Computed values

According to HISS, substitutional copper (Cu_Ga) near the interface in an amorphous Al2O3-on-InGa3Zn2O8 stack, both layers amorphous (0.4 Å from interface 1 in a-InGa3Zn2O8, coordinated by 4 O) (remark: one site in one model; shallow levels aren't counted; includes a wider rearrangement of the stack; a broken-symmetry spin state; its depth differs with its charge) has a stable defect charge at EF − EV = 0, with EV that of a-InGa3Zn2O8 of 4 e and a stable charge q with the Fermi energy at the amorphous InGa3Zn2O8 conduction-band edge of -2 e.